Calculated properties

Ga3As2Sb in Cmc21, (110) surface, 12.1 Å film by HISS+SOC -> calculated band-gap energy 1.6 eV
monoclinic ordered PtS1.5Se0.5 in Cm, two-dimensional structure, 2 layers by r2SCAN-L (remark: doubtful) -> electron affinity 5.0 eV
hexagonal Laves phase LuRe2, (10-10) surface plane, 9.2 Å film by r2SCAN -> DOS within ~0.2 eV of EF 0.572 states/eV per atom
tetragonal Ca2CuFeO3S in P4/nmm, (100) surface plane, 9.4 Å film by r2SCAN -> electron work function 3.5 eV